crystal; space group; case; method; density of states within about 0.4 eV of the Fermi energy [states/eV per atom]
Zr3Hf4C2N5; No. 1; neutral V_Zr center (site 1 of 3), supercell of 42 atoms; HSE06; 0.203